First-principles data

- O-covered Mo(110) (0.50 ML, threefold sites, 2×1), C atom (bonded to 2 H and 2 C; one of 2 alike) of intact adsorbed (benzene)(1,3-cyclohexadiene)ruthenium, adsorbate coverage of 0.89 per nm²: r²SCAN ΔSCF on r²SCAN+rVV10 geometries (remark: its lab check passed, but had no case like this; partly dissociated, with a bond stretched by over 18%; at best metastable, as a reacted form is lower; the hole is probably overscreened in this small cell; a charge-transfer final state, so the main line may lie higher) C 1s binding energy (referenced to the Fermi level, calibrated to one measured line) 284.95 eV
- Ru(0001)-p(2×2)-O (θ = 1/4, hcp sites), C atom (in CO; bonded to O, and to Ru of the surface) of reacted Cr(CO)6 (split into C5CrO5 (on Ru) and CO (on Ru)), adsorbate coverage of 0.99 per nm²: RPBE ΔSCF on r²SCAN+rVV10 geometries (remark: its lab check passed, but had no case like this; other products may be lower) C 1s binding energy (referenced to the Fermi level, calibrated to one measured line) 285.46 eV
- amorphous Al2O3 with 7.2 OH per nm², C atom (in CH3; bonded to 3 H, and to Al of the surface) of reacted AlMe3 (split into C2H6Al (on O) and CH3 (on Al)), coverage 0.90 per nm²: PBEsol ΔSCF on r²SCAN+rVV10 geometries (remark: its lab check passed, but had no case like this; one small patch, and a learned potential made the glass; the surface is metastable, as it has a lower form; other products may be lower) C 1s core-electron binding energy (CEBE) from the adsorbate-free substrate's vacuum level on a scale anchored to one measured line 287.73 eV
- amorphous SiO₂ with a surface OH density of 4.1 nm⁻², C atom (in a molecule with no bond to the surface; bonded to 2 H, N and C; one of 2 alike) of intact adsorbed SiMe3(NEt2), adsorbate coverage of 0.69 per nm²: r²SCAN ΔSCF on r²SCAN+rVV10 geometries (remark: its lab check passed, but had no case like this; one small patch, and a learned potential made the glass; the surface is metastable, as it has a lower form; at best metastable, as a reacted form is lower) C 1s core-electron binding energy (CEBE) from the adsorbate-free substrate's vacuum level on a scale anchored to one measured line 291.49 eV